Calculated properties

Q: What does r2SCAN with HSE06 band edges give for a fluorine dopant on a selenium site in YCuSe2 (C2/m) (Wyckoff 4i, x = 0.38, y = 0, z = 0.71, growth conditions giving the defect its lowest formation energy)?
A: The formation energy in the +1 charge state with the Fermi level at the valence band maximum is 0.68 eV and the formation energy in the -1 charge state with the Fermi level at the valence band maximum is 4.10 eV.

Q: What does r2SCAN+rVV10 with HSE06 band edges give for hydrogen in an interstitial position in BaSc2Te4 (Pnma) (Δμ at the growth limit of lowest defect ΔHf)?
A: The formation energy in the +1 charge state with the Fermi level at the valence band maximum is 1.38 eV and the formation energy in the -1 charge state with the Fermi level at the valence band maximum is 2.59 eV.

Q: What does r2SCAN+rVV10 with HSE06 band edges give for As on Se's site in cristobalite-like GeSe2 (I-42d) (in the growth that favours it most)?
A: The formation energy in the +1 charge state with the Fermi level at the valence band maximum is 0.61 eV, the formation energy in the 0 charge state with the Fermi level at the valence band maximum is 0.95 eV and the formation energy in the -1 charge state with the Fermi level at the valence band maximum is 2.21 eV.

Task: estimate the r2SCAN with HSE06 band edges result for hydrogen in an interstitial position in FeSi4As4 (P1) (Δμ at the growth limit of lowest defect ΔHf).
Answer: formation energy in the +1 charge state with the Fermi level at the valence band maximum 0.08 eV and formation energy in the -1 charge state with the Fermi level at the valence band maximum 2.99 eV